Calculated properties

Q: What does r²SCAN + SOC give for Ag2InAlO4 [P-3m1, No. 164] (remark: The undoped crystal's own electrons and holes change the coefficient by 10 μV/K or more up to 10¹⁸ per cm³ at 900 K, and the second set's often at heavier doping and lower temperature too. Those values hang on the gap, and on giving electrons and holes the same relaxation time. r2SCAN usually makes a gap too narrow. HSE06 gives these bands a gap of 2.03 eV)?
A: The intrinsic Seebeck coefficient along the a axis at 900 K is -247 uV/K and the thermoelectric power of the undoped crystal parallel to the c axis at 900 K is -515 uV/K.

Task: estimate the r²SCAN + SOC result for 3R-ZrCl2 [R3m, No. 160] (remark: The undoped crystal's own electrons and holes change the coefficient by 10 μV/K or more up to 10¹⁸ per cm³ at 900 K, and the second set's often at heavier doping and lower temperature too. Those values hang on the gap, and on giving electrons and holes the same relaxation time. r2SCAN usually makes a gap too narrow. HSE06 gives these bands a gap of 1.36 eV).
Answer: intrinsic Seebeck coefficient along the a axis at 600 K 321 uV/K, intrinsic Seebeck coefficient along the a axis at 900 K 234 uV/K, thermoelectric power of the undoped crystal parallel to the c axis at 600 K -1038 uV/K and thermoelectric power of the undoped crystal parallel to the c axis at 900 K -734 uV/K

Task: estimate the r²SCAN + SOC result for MgAl2Si2 [P-3m1, No. 164] (remark: The undoped crystal's own electrons and holes change the coefficient by 10 μV/K or more up to 10²¹ per cm³ at 300 K, up to 10²¹ at 600 K and up to 10²¹ at 900 K, and the second set's often at heavier doping and lower temperature too. Those values, of which some even have their sign reversed, hang on the overlap, and on giving electrons and holes the same relaxation time. r2SCAN can close a real gap. HSE06 gives these bands no gap).
Answer: intrinsic Seebeck coefficient at 300 K -16 uV/K, intrinsic Seebeck coefficient at 600 K -29 uV/K and intrinsic Seebeck coefficient at 900 K -39 uV/K

Task: estimate the HSE06 + SOC result for Ag2HgSiSe3S [Cm, No. 8].
Answer: intrinsic Seebeck coefficient at 600 K -659 uV/K and intrinsic Seebeck coefficient at 900 K -454 uV/K